Calculated properties

[HISS] A-type lanthanum sesquioxide, Cu_La, net spin 0 μB at charge 0 and 1 μB at charge -1 (remark: it has rearranged away from the named sites; such values missed their lab check): reorganization energy in charge state 0, from the optimized geometry of charge state -1 = 1.36 eV, Huang–Rhys factor on the q = 0 potential energy surface, starting from the q = -1 structure = 30, energy of the effective phonon mode at charge 0, 1D configuration coordinate for the 0/-1 transition = 42 meV, reorganization energy in charge state -1, from the optimized geometry of charge state 0 = 1.41 eV, Huang–Rhys factor on the q = -1 potential energy surface, starting from the q = 0 structure = 37, energy of the effective phonon mode at charge -1, 1D configuration coordinate for the 0/-1 transition = 35 meV
[PBEsol + harmonic transition-state theory on rescaled r²SCAN geometries and vibrations] vanadium disilicide in P6222, #180, P interstitial migration, on the way P takes a site of Si and pushes that atom out, in the fastest direction, along [001], under 1 bar of P2, as if the solution stayed dilute and no compound formed (remark: not checked against measurements; one saddle of the network is mostly a move of host atoms, with an assumed prefactor; a lower path may have been missed): base-10 logarithm of the permeability in atoms per meter per second at 100 °C = -38.1, base-10 logarithm of the permeability in atoms per meter per second at 400 °C = -13.3, base-10 logarithm of the permeability in atoms per meter per second at 800 °C = -1.8
[PBE0-D3(BJ)//ωB97X-D3(BJ)] gaseous Cu(hfac)2, name: bis(hexafluoroacetylacetonato)copper (remark: not checked against measurements; the double hybrid and the other functionals disagree): VEA = 1.98 eV
[PBEsol ΔSCF on r²SCAN geometries] amorphous ZrO2 between TiN(001) electrodes with 5.2 more O per nm², O atom (bonded to 3 Zr at 2.07 to 2.23 Å; 0.6 Å from the defect's centre; 4.5 Å into the amorphous ZrO2 from the electrode's outer plane) at an O vacancy (3.9 Å into the amorphous ZrO2 from the electrode's outer plane) in a stack (remark: atoms' shifts narrowly missed their lab check; one small model of the interface; includes a wider rearrangement of the stack; atoms move off their sites; the defect has rebonded away from its first site; the oxide's binding energies are probably too high): Fermi-level-referenced O 1s binding energy (calibrated with one measured line) = 530.43 eV
[PBEsol] beta-gallium sesquioxide, Fe_i, charge +3, 5 unpaired electrons (remark: rough, as a distortion around the defect is nearly unstable): harmonic iron–oxygen stretch constant for the 2 closest oxygen atoms = 13.1 eV/Å², Fe–O stretching force constant for the 3rd nearest O atom = 7.5 eV/Å², Fe–O stretching force constant for the 4th nearest O atom = 2.0 eV/Å², radial spring constant between iron and the 5th to 6th closest oxygen atoms = -0.5 eV/Å²
[r²SCAN+rVV10 on rev-vdW-DF2 geometries] wurtzite ZnO, clean (10-10) surface, ordered monolayer of the carboxylic acid C7HF5O2 (R-COOH → RCOO* + H*, R = pentafluorophenyl, H* on a surface anion), 2.98 molecules per nm², 1 per cell (remark: this kind of calculation missed its lab check; such changes were mostly too negative): work function change upon coating (vacuum level shift, no band bending) = 0.10 eV
[r²SCAN+rVV10] Nb_n (n = 5) on bare rutile-phase TiO2(110), lowest flat-lying form (remark: depends on the slab's thickness): shortest Nb-Nb bond length in the cluster = 2.54 Å, minimum distance to surface O atoms = 2.04 Å, Bader charge transfer from the cluster to the support (positive when the cluster loses electrons) = 3.96 e, sum of the Hirshfeld spin moments of the cluster atoms = 3.0 μB, adhesion energy relative to the free cluster frozen in its supported geometry (positive = bound) = 16.01 eV
[HSE06 on r²SCAN+rVV10 geometries] In-doped wurtzite GaN with In on 8.33% of cation sites, (0001) film at +3% biaxial strain, one quasi-random Ga44In4N48 cell, uniform polarization reversal through the layered hexagonal structure (remark: not checked against measurements): energy barrier to polarisation reversal, ΔEb = 434.0 meV per formula unit
[DD-r²SCAN] α-quartz silicon(IV) oxide in P3221, #154, Tc_Si, net spin 3 μB at charge -2 and 4 μB at charge -3, in a metastable form at charge -2 (remark: an unsure charge correction): ΔQ (-2/-3) = 4.19 amu^½ Å, peak atomic displacement for the -2/-3 charge-state pair = 0.42 Å
[r²SCAN with HSE06 band edges] orthorhombic yttrium(III) fluoride, Br_F, on the 4c site with 3 Y + 8 F neighbours at a mean 2.63 Å (remark: such peaks were too low in GaN): PL peak position for radiative electron capture by the +1 charge state = 6.26 eV
[vdW-DF2] EtSH adsorbed on bare WC(0001), ending in W, coverage 1.14 per nm², reacted: split into C2H5S (on W) and H (on W), 1 S-H bond opened (remark: the same calculation in r2SCAN+rVV10 missed its lab check; other products may be lower): adsorption energy with surface reaction, referenced to the gas-phase molecule (exothermic negative) = -2.71 eV
[LAK on r²SCAN geometries] amorphous mixed oxide of indium, gallium and zinc in the atomic proportions 3:2:1, Ga atom (bonded to 4 O; 3.63 Å from the defect) at an O vacancy (charge 0; the missing O was bonded to 3 In and 1 Zn; nearest metals In at 1.9 Å, Zn at 1.9 Å, In at 2.1 Å, In at 3.2 Å and Zn at 3.5 Å) (remark: such values missed their lab check; a learned potential made the glass; it may ionize in a larger cell; the sign means little, as η is near 1): ⁷¹Ga quadrupole coupling constant (C_Q) = 10.7 MHz